Calculated properties

When Pt substituting for Si (PtSi) in zinc-blende silicon carbide (defect charge +2, conc. 1E20 cm-3, temp. 300 K, relaxation-time approx., w/o free-carrier scattering) is calculated with r2SCAN + T-matrix and Boltzmann transport (remark: this method missed its lab check on dopants that give free carriers; the defect's scattering is probably a little low), the frequency below which phonons carry 50% of the heat is 6.1 THz and the phonon mean free path Λ corresponding to a normalized cumulative thermal conductivity of 50% is 95 nm.